Calculations on Sn4S7Te (space group Pm) with HSE06+D3(BJ) yield a conduction-band effective mass of 0.44 m_0.
With r²SCAN+D3(BJ), we obtain for Al4Se3S3 (space group Cm) a volume of 21.1 Å³/atom.
With r2SCAN, we obtain for NaLiMgTe2 (space group I-4m2) a density of 3.529 g/cm^3, a mean nearest-neighbour (NN) spacing of 2.978 Å, an a-axis length of 4.450 Å, a unit cell dimension c of 14.70 Å and a mean distance d_avg of the 8 nearest atoms from the Na site of 3.723 Å.
Calculations on MgTiNi2 (space group Fm-3m) with r²SCAN-L yield a D(E) averaged from about 0.2 eV below to about 0.2 eV above E_F of 0.818 states/eV per atom and an average electron speed at the Fermi level of 3.802 10⁵ m/s.
Calculations on Mg4Pt2SnGe (space group P-6m2) with PET-MAD-S 1.6 (machine-learned potential) yield a G_H of 42.21 GPa, a Hill-averaged Young's modulus of 109.4 GPa, a stiffness matrix element C11 of 173.9 GPa, a stiffness matrix element C12 of 103.9 GPa, a stiffness matrix element C13 of 31.34 GPa and a stiffness matrix element C33 of 145.8 GPa.
With PET-OMat-S (machine-learned potential), we obtain for SnGe2Si5 (space group Pmm2) (under biaxial strain of -3.6% in the (100) plane, other dimensions fixed) a lowest Γ-point phonon frequency excluding acoustic modes (imaginary reported as negative) of 57.58 1/cm.
Calculations on InAl2PAs2 (space group I-4m2) with r²SCAN+D3(BJ) yield a volume of 23.4 Å³/atom.
With r2SCAN, we obtain for In2GaAlSbP3 (space group P1) a volume of 24.9 Å³/atom.
With TASK, we obtain for Tl4IrO4 (space group C2/m) a largest local magnetic moment (spin contribution) of 1.783 μ_B.
Calculations on CaIrCu (space group Imma) (in the CaIrPd lattice) with PBEsol yield an intrinsic resistivity at 300 K of 39.6 uOhm cm.
Calculations on YPt2Ag (space group I4/mmm) with PET-OMAD-S (machine-learned potential) yield a heat of formation of -0.75 eV/atom.
With r2SCAN, we obtain for NaAgAl2S4 (space group I-4) a volume of 21.9 Å³/atom.
With LDA+SOC, we obtain for TaRhSn (space group F-43m) (+1.5% biaxial strain in the (001) plane) a calculated band gap E_g of 0.81 eV.
With r2SCAN, we obtain for BiSbO3 (space group Pna21) (remark: doubtful: two programs disagree under PBEsol) a length of lattice vector b of 12.66 Å.
With PBEsol, we obtain for Zr3PtRh2Zn3 (space group P-62m) (remark: without LO-TO splitting) a top zone-centre optical mode of 220 1/cm.
Calculations on Cs2TaOI4Br (space group I4mm) with r2SCAN yield a one-third of the trace of the high-frequency dielectric tensor of 3.558 and an orientationally averaged refractive index in the long-wavelength limit of 1.886.
With HSE06, we obtain for Cs2PdPt2Se4 (space group Fmmm) (remark: doubtful: it includes the strain energy of another functional's geometry) an enthalpy of mixing ΔH_mix from the Fmmm end members Cs2Pt3Se4 and Cs2Pd3Se4 of -3.905 meV/atom.
With SCAN, we obtain for Zn3SSe2 (space group Immm) (remark: doubtful: it includes the strain energy of another functional's geometry) a heat of formation of -0.50 eV/atom.
Calculations on Rb2FeBr4 (space group I4/mmm) with r2SCAN (remark: not the ground state) yield a largest local magnetic moment (spin contribution) of 3.641 μ_B.
With PET-OMat-S (machine-learned potential), we obtain for CaSn2 (space group P-3m1) (uniaxial [11-20] strain of +4.5%) a volume of 31.0 Å³/atom.
Calculations on MgTaNi2 (space group Fm-3m) with r²SCAN+rVV10 (remark: doubtful: it includes the strain energy of another functional's geometry) yield a heat of formation of -0.14 eV/atom.
With LDA, we obtain for Na2InGaSe4 (space group I-4) a volume of 27.3 Å³/atom.
With MACE-MPA-0 (machine-learned potential), we obtain for Cd3SnSe4 (space group I-42m) (remark: without LO-TO splitting) a top zone-centre optical mode of 152 1/cm.
Calculations on Na2NiO2 (space group P-3m1) with PBEsol yield a heat of formation of -0.90 eV/atom.
Calculations on In3GaP4 (space group Amm2) with r²SCAN+D3(BJ)-ATM yield a volume of 24.1 Å³/atom.
Calculations on KLiTe (space group P4/nmm) with TPSS yield a conduction-band effective mass of 0.25 m_0.
Calculations on V5In (space group Cmmm) with SG4 yield a D(E) averaged from about 0.4 eV below to about 0.4 eV above E_F of 0.960 states/eV per atom.
Calculations on W2IrNiCu2Al2 (space group P-4m2) with HSE06 (remark: doubtful: it includes the strain energy of another functional's geometry) yield a heat of formation of 0.02 eV/atom.
Calculations on Co4Ni4AsP3 (space group I4mm) (at 2.5 GPa) with PET-OMAD-S (machine-learned potential) yield a lowest Γ-point phonon frequency excluding acoustic modes (imaginary reported as negative) of 59.88 1/cm.
With rMS-RPBEl, we obtain for ZrNi6Al (space group P4/mmm) a volume of 12.0 Å³/atom.
Calculations on KHgInBr6 (space group P312) with r2SCAN yield a density of 4.389 g/cm^3, a mean nearest-neighbour (NN) spacing of 2.780 Å, an a-axis length of 7.123 Å, a unit cell dimension c of 7.181 Å and a mean distance d_avg of the 6 nearest atoms from the K site of 3.297 Å.
With MACE-MPA-0 (machine-learned potential), we obtain for HfNbBN (space group R3m) a heat of formation of -1.03 eV/atom.